Calculated properties

HSE06 hybrid DFT gives the (110) surface of V2RhPt3 in Pmm2 (4.4 Å film) a work function of 5.0 eV.